[PBEsol+SOC] FePb in P6/mmm, No. 191, ↑↑↓: density of states N(E) averaged over approximately EF ± 0.2 eV = 1.216 states/eV per atom, maximum spin magnetic moment on a single atom = 2.055 Bohr magnetons, maximum absolute m_orb over all atomic sites = 0.102 Bohr magnetons, ΔE vs. the FM-start solution = 171.3 meV per Fe atom
[PBEsol+SOC] Ir3Ru in Pm-3m, No. 221: density of states N(E) averaged over approximately EF ± 0.2 eV = 0.954 states/eV per atom
[MS0] Mo2V7 in C2/m, No. 12: density of states N(E) averaged over approximately EF ± 0.2 eV = 1.381 states/eV per atom
[rev-vdW-DF2] monoclinic Te2V: density of states N(E) averaged over approximately EF ± 0.2 eV = 0.573 states/eV per atom
[hybrid DFT (HSE06)] Mo2NbNi in R-3m, No. 166: density of states N(E) averaged over approximately EF ± 0.2 eV = 0.681 states/eV per atom, mean magnitude of the group velocity on the Fermi surface = 5.183 10⁵ m/s
[TPSS] AuZn5 in F-43m: density of states N(E) averaged over approximately EF ± 0.2 eV = 0.337 states/eV per atom
[hybrid DFT (HSE06)] Ga3Pd2RhSc3 in P-62m, No. 189: density of states N(E) averaged over approximately EF ± 0.2 eV = 0.499 states/eV per atom
[vdW-DF-cx] GeIn2 in Fm-3m, No. 225 (remark: doubtful): density of states N(E) averaged over approximately EF ± 0.2 eV = 0.234 states/eV per atom
[vdW-DF-cx] Mn2Mo3Ni3Pt2 in P4/mmm, No. 123: density of states N(E) averaged over approximately EF ± 0.2 eV = 0.900 states/eV per atom, spin polarisation of the electronic states near the Fermi level = -6.62 %, maximum spin magnetic moment on a single atom = 3.193 Bohr magnetons
[WC] CoCu2La2NiSi4 in P4mm, No. 99, (110)-plane biaxial strain: +3% (remark: doubtful): density of states N(E) averaged over approximately EF ± 0.2 eV = 0.572 states/eV per atom
[SCAN+rVV10] Ag6CaSi2 in P4/mmm, No. 123: density of states N(E) averaged over approximately EF ± 0.2 eV = 0.268 states/eV per atom
[DFT (r2SCAN)] NiRhV2 in P4/mmm, No. 123: density of states N(E) averaged over approximately EF ± 0.2 eV = 1.096 states/eV per atom, mean magnitude of the group velocity on the Fermi surface = 3.315 10⁵ m/s
[DFT (LDA)] CoCrMn2 in Fm-3m, No. 225, (110)-plane biaxial strain: +1.6% (remark: doubtful): density of states N(E) averaged over approximately EF ± 0.2 eV = 0.595 states/eV per atom, mean magnitude of the group velocity on the Fermi surface = 2.740 10⁵ m/s, spin polarisation of the electronic states near the Fermi level = 31.86 %, maximum spin magnetic moment on a single atom = 2.062 Bohr magnetons, E_MAE (easy axis > 0) = -0.004 meV atom⁻¹, MCA energy density (+ easy axis, − easy plane) = -0.052 MJ/m³
[DFT (PBEsol)] Al2Co4IrNi in Cmmm, No. 65: density of states N(E) averaged over approximately EF ± 0.2 eV = 1.034 states/eV per atom, spin polarisation of the electronic states near the Fermi level = -24.01 %, maximum spin magnetic moment on a single atom = 0.583 Bohr magnetons
[DFT (r2SCAN)] CoMnPdV in Pmmm, No. 47, in the VMnCoNi lattice (remark: doubtful: it relaxed to a cell whose proportions differ from the given one's by over 8%): density of states N(E) averaged over approximately EF ± 0.2 eV = 0.564 states/eV per atom, mean magnitude of the group velocity on the Fermi surface = 3.540 10⁵ m/s, spin polarisation of the electronic states near the Fermi level = -78.70 %, maximum spin magnetic moment on a single atom = 3.277 Bohr magnetons, M_orb for the most magnetic atomic species = 0.014 Bohr magnetons
[DFT (PBEsol)] Cu4Pd in Immm, No. 71: density of states N(E) averaged over approximately EF ± 0.2 eV = 0.324 states/eV per atom, Voigt–Reuss–Hill shear modulus = 53.87 GPa, E_VRH = 146.6 GPa, Poisson's ratio (Voigt–Reuss–Hill average) = 0.361, aggregate compressional wave velocity VP = 4.982 km/s, transverse acoustic velocity vT in polycrystalline form = 2.327 km/s
[DFT (r2SCAN)] B2Ni3Y in P6/mmm, No. 191: density of states N(E) averaged over approximately EF ± 0.2 eV = 0.572 states/eV per atom, Voigt–Reuss–Hill shear modulus = 96.23 GPa, E_VRH = 248.8 GPa, elastic modulus C11 = 309.2 GPa, elastic modulus C12 = 132.0 GPa, elastic modulus C13 = 154.8 GPa
[hybrid DFT (HSE06)] C5TaTi4 in I4/m, No. 87, under 10 GPa: density of states N(E) averaged over approximately EF ± 0.2 eV = 0.150 states/eV per atom
[hybrid DFT (HSE06)] Sc4AsTeSeS in P2/m (remark: doubtful): density of states N(E) averaged over approximately EF ± 0.2 eV = 0.363 states/eV per atom
[r2SCAN+rVV10] Ni2Se3 in R-3m, No. 166, in the Pd2Se3 lattice: density of states N(E) averaged over approximately EF ± 0.2 eV = 0.698 states/eV per atom
[DFT (LDA)] FeMn2Sn in P4/mmm, No. 123, in the Mn2FeGe lattice: density of states N(E) averaged over approximately EF ± 0.2 eV = 0.766 states/eV per atom, mean magnitude of the group velocity on the Fermi surface = 2.788 10⁵ m/s, spin polarisation of the electronic states near the Fermi level = 21.38 %, maximum spin magnetic moment on a single atom = 1.789 Bohr magnetons, E_MAE (easy axis > 0) = 0.023 meV atom⁻¹, MCA energy density (+ easy axis, − easy plane) = 0.310 MJ/m³
[vdW-DF2] S4Te2Zr3 in P3m1, No. 156, under 1.5 GPa: density of states N(E) averaged over approximately EF ± 0.2 eV = 0.257 states/eV per atom
[TM] AlPd2SrZn in I-4m2, No. 119: density of states N(E) averaged over approximately EF ± 0.2 eV = 0.439 states/eV per atom
[DFT (PBEsol)] cubic O3PbV in Pm-3m, No. 221, in the BaVO3 lattice: density of states N(E) averaged over approximately EF ± 0.2 eV = 0.381 states/eV per atom, spin polarisation of the electronic states near the Fermi level = 19.15 %, maximum spin magnetic moment on a single atom = 0.377 Bohr magnetons